Q: What does r²SCAN give for an O atom (bonded to 1 Ga and 3 Zn; to 1 Ga and 2 Zn without the defect; 3.73 Å from the defect) at interstitial H (charge +1; as a hydroxyl; nearest metals Zn at 2.4 Å, Zn at 2.4 Å, Zn at 2.4 Å, Ga at 2.6 Å and Zn at 2.8 Å) in Ga-Zn-O in the amorphous phase (Ga:Zn at. ratio 1:2) (remark: such values missed their lab check; a learned potential made the glass; includes a lasting rearrangement of the glass)?
A: The ¹⁷O NMR quadrupolar coupling parameter C_Q is -2.28 MHz and the electric field gradient asymmetry parameter is 0.51.

Task: estimate the HSE06 on r2SCAN geometries result for an O atom (of a hydroxyl; neighbours Ga at 1.97 Å (which has 5 O), In at 2.15 Å (6 O), Zn at 2.21 Å (5 O); H at 0.997 Å; 1.0 Å from the defect) at interstitial H (charge +1; as a hydroxyl; nearest metals Zn at 2.5 Å, Ga at 2.6 Å, In at 2.6 Å, Ga at 2.8 Å and Ga at 2.8 Å) in amorphous mixed oxide of indium, gallium and zinc in the atomic proportions 1:4:1 (remark: such values missed their lab check; a learned potential made the glass; includes a lasting rearrangement of the glass).
Answer: ¹⁷O NMR quadrupolar coupling parameter C_Q -4.92 MHz and electric field gradient asymmetry parameter 0.86

Q: What does LAK on r2SCAN geometries give for an O atom (bonded to 2 Ga and 1 Zn; 3.69 Å from the defect) at interstitial H (charge +1; as a hydroxyl; nearest metals Ga at 2.4 Å, Ga at 2.4 Å, Zn at 2.5 Å, Zn at 2.6 Å and Zn at 2.9 Å) in amorphous Ga-Zn oxide (Ga:Zn = 1:1) (remark: such values missed their lab check; a learned potential made the glass)?
A: The ¹⁷O NMR quadrupolar coupling parameter C_Q is 5.76 MHz.

Q: What does LAK on r2SCAN geometries give for an O atom (bonded to 3 Ga at 1.84 to 2.02 Å) in Ga-Zn-O in the amorphous phase (Ga:Zn at. ratio 5:1) (melt-quench model no. 5, without defects) (remark: such values missed their lab check; a learned potential made the glass)?
A: The ¹⁷O NMR quadrupolar coupling parameter C_Q is 4.16 MHz.

Task: estimate the HSE06 on r2SCAN geometries result for an O atom (bonded to 3 In and 1 Ga; 3.10 Å from the defect) at an O vacancy with one H 2.5 Å away (charge -1; as H on metal; the missing O was bonded to 4 In; the metals nearest to the vacant site are In at 1.9 Å, In at 2.0 Å, In at 2.5 Å, In at 2.7 Å and Ga at 3.6 Å) in a-InGaZnO4 at a low density of 5.53 g/cm³ (remark: such values missed their lab check; a learned potential made the glass; metals trap two of the electrons, and in HSE06 such forms are almost never as stable as charge +1; includes a lasting rearrangement of the glass; the sign means little, as η is near 1).
Answer: ¹⁷O NMR quadrupolar coupling parameter C_Q -2.19 MHz

Task: estimate the r²SCAN result for an O atom (bonded to 4 Zn; 2.43 Å from the defect) at an O vacancy holding two H (charge 0; as two H on metals; the missing O was bonded to 2 In and 2 Zn; nearest metals In at 2.2 Å, In at 2.2 Å, Zn at 2.4 Å, Zn at 3.1 Å and Zn at 3.1 Å) in amorphous mixed oxide of indium, gallium and zinc in the atomic proportions 2:1:3 (remark: such values missed their lab check; a learned potential made the glass).
Answer: ¹⁷O NMR quadrupolar coupling parameter C_Q 2.70 MHz and electric field gradient asymmetry parameter 0.17

Task: estimate the r2SCAN with semicore states result for an O atom (bonded to 2 In and 1 Ga at 1.84 to 2.11 Å) in amorphous mixed oxide of indium, gallium and zinc in the atomic proportions 3:2:1 (melt-quench model no. 6, without defects) (remark: such values missed their lab check; a learned potential made the glass).
Answer: ¹⁷O NMR quadrupolar coupling parameter C_Q 5.97 MHz

Q: What does r²SCAN give for an O atom (bonded to 2 Ga and 1 Zn; 3.04 Å from the defect) at an O vacancy holding one H (charge -1; as H on metal; the missing O was bonded to 1 In, 1 Ga and 2 Zn; nearest metals In at 1.6 Å, Ga at 1.6 Å, Zn at 2.5 Å, Ga at 2.9 Å and Zn at 2.9 Å) in amorphous mixed oxide of indium, gallium and zinc in the atomic proportions 1:1:2 (remark: such values missed their lab check; a learned potential made the glass; metals trap two of the electrons, and in HSE06 such forms are almost never as stable as charge +1)?
A: The ¹⁷O NMR quadrupolar coupling parameter C_Q is 5.05 MHz and the electric field gradient asymmetry parameter is 0.51.

Q: What does r²SCAN give for an O atom (bonded to 3 Ga; 2.90 Å from the defect) at an O vacancy (charge 0; the missing O was bonded to 4 Ga; nearest metals Ga at 1.9 Å, Ga at 1.9 Å, Ga at 2.4 Å, Ga at 2.8 Å and Ga at 3.1 Å) in amorphous In-Ga oxide (In:Ga = 1:5) (remark: such values missed their lab check; a learned potential made the glass; includes a lasting rearrangement of the glass)?
A: The ¹⁷O NMR quadrupolar coupling parameter C_Q is 6.70 MHz and the electric field gradient asymmetry parameter is 0.28.

Task: estimate the r²SCAN result for an O atom (bonded to 2 Ga and 1 Zn; 2.64 Å from the defect) at interstitial H (charge +1; as a hydroxyl; nearest metals Ga at 2.4 Å, Zn at 2.5 Å, Zn at 2.6 Å, Ga at 2.7 Å and Ga at 3.0 Å) in Ga-Zn-O in the amorphous phase (Ga:Zn at. ratio 2:1) (remark: such values missed their lab check; a learned potential made the glass; includes a lasting rearrangement of the glass).
Answer: ¹⁷O NMR quadrupolar coupling parameter C_Q 5.68 MHz and electric field gradient asymmetry parameter 0.58

Q: What does LAK on r2SCAN geometries give for an O atom (of a hydroxyl; neighbours In at 2.22 Å (which has 5 O), In at 2.30 Å (5 O), In at 2.44 Å (6 O); H at 0.975 Å; 0.98 Å from the defect) at two interstitial H from a split H2 (charge 0; as one H on metal and a hydroxyl; the metals nearest to either H are Zn at 1.7 Å, In at 2.1 Å, In at 2.6 Å, In at 2.8 Å and In at 2.9 Å) in In-Zn-O in the amorphous phase (In:Zn at. ratio 2:1) (remark: such values missed their lab check; a learned potential made the glass)?
A: The ¹⁷O NMR quadrupolar coupling parameter C_Q is -5.48 MHz and the electric field gradient asymmetry parameter is 0.35.

Q: What does LAK on r2SCAN geometries give for an O atom (bonded to 1 In and 2 Ga at 1.97 to 2.12 Å) in amorphous In-Ga oxide (In:Ga = 1:2) (defect-free, quenched sample 4) (remark: such values missed their lab check; a learned potential made the glass)?
A: The ¹⁷O NMR quadrupolar coupling parameter C_Q is 4.81 MHz.

Q: What does HSE06 on r2SCAN geometries give for an O atom (bonded to 3 In and 1 Zn; 2.96 Å from the defect) at an O vacancy with one H 2.8 Å away (charge -1; as H on metal; the missing O was bonded to 3 In; the metals nearest to the vacant site are In at 1.5 Å, In at 1.9 Å, In at 2.3 Å, In at 2.8 Å and In at 3.4 Å) in In-Zn-O in the amorphous phase (In:Zn at. ratio 5:1) (remark: such values missed their lab check; a learned potential made the glass; metals trap two of the electrons, and in HSE06 such forms are almost never as stable as charge +1)?
A: The ¹⁷O NMR quadrupolar coupling parameter C_Q is -3.13 MHz.

Q: What does r²SCAN give for an O atom (bonded to 2 In and 2 Zn; 3.64 Å from the defect) at interstitial H (charge -1; as a hydroxyl; nearest metals Zn at 2.3 Å, In at 2.5 Å, Zn at 2.5 Å, Zn at 2.7 Å and In at 3.0 Å) in In-Zn-O in the amorphous phase (In:Zn at. ratio 1:1) (remark: such values missed their lab check; a learned potential made the glass; it may ionize in a larger cell; metals trap two of the electrons, and in HSE06 such forms are almost never as stable as charge +1; includes a lasting rearrangement of the glass)?
A: The ¹⁷O NMR quadrupolar coupling parameter C_Q is -1.06 MHz and the electric field gradient asymmetry parameter is 0.20.

Q: What does HSE06 on r2SCAN geometries give for an O atom (bonded to 3 In and 1 Ga; 3.11 Å from the defect) at an O vacancy (charge +2; the missing O was bonded to 2 In and 1 Ga; nearest metals Ga at 2.0 Å, In at 2.3 Å, In at 2.6 Å, Ga at 2.9 Å and Ga at 3.7 Å) in In-Ga-O in the amorphous phase (In:Ga at. ratio 2:1) (remark: such values missed their lab check; a learned potential made the glass; the sign means little, as η is near 1)?
A: The ¹⁷O NMR quadrupolar coupling parameter C_Q is -3.33 MHz.

Q: What does r²SCAN give for an O atom (bonded to 2 In and 1 Zn; to 2 In and 2 Zn without the defect; 1.51 Å from the defect) at interstitial H (charge -1; as a hydroxyl; nearest metals Zn at 2.2 Å, Zn at 2.4 Å, In at 2.5 Å, Zn at 2.7 Å and In at 2.7 Å) in amorphous mixed oxide of indium, gallium and zinc in the atomic proportions 5:1:6 (remark: such values missed their lab check; a learned potential made the glass; it may ionize in a larger cell; metals trap two of the electrons, and in HSE06 such forms are almost never as stable as charge +1)?
A: The ¹⁷O NMR quadrupolar coupling parameter C_Q is 2.81 MHz and the electric field gradient asymmetry parameter is 0.75.